the gas-phase dissociation CO(OH)2 → C(OH)2 + O, parent molecule: carbonic acid by ωB97M-V//ωB97X-D3(BJ) (remark: not checked against measurements) → bond dissociation energy at 0 K 6.67 eV
a-SiO$_2$, surface OH number density = 4.1 per nm², etch step (*O)SiF3 + HF(g) + HF(g) → *OH + HF(g) + SiF4(g) (HF breaking the last Si-O back bond, with a second HF as the proton's relay; once the site has reacted with 2 HF), initial bond lengths at one Si site: Si–F 1.56, 1.57, 1.57 Å, Si–O 1.60 Å, cell area 1.45 nm² by transition-state theory on ωB97M-V//r2SCAN+rVV10 (remark: r2SCAN+rVV10 missed its lab check on barriers; a higher saddle may lie on the way; one patch of a glass that a learned potential made; one site of one small amorphous model; the products lie above the transition state; the surface is metastable, as it has a lower form) → log10 of the rate constant of crossing the barrier in s⁻¹ (from the adsorbed state, 25 °C) -4.9, log10 of the rate constant of crossing the barrier in s⁻¹ (from the adsorbed state, 250 °C) 1.9, log10 of the rate constant of crossing the barrier in s⁻¹ (from the adsorbed state, 600 °C) 5.4
gaseous SnF3(OH), name: trifluoro(hydroxo)tin by ωB97X-D3(BJ) → Hirshfeld charge on the Sn atom 0.94 e, Hirshfeld charge on each F atom -0.26 e, Hirshfeld charge on the hydroxo ligand -0.15 e
gaseous Ir(allyl)2, name: bis(allyl)iridium by ωB97X-D3(BJ) → shortest Ir-C distance (center to ligand) 2.100 Å, longest Ir-C distance (center to ligand) 2.144 Å, allyl-Ir-allyl angle 162 degrees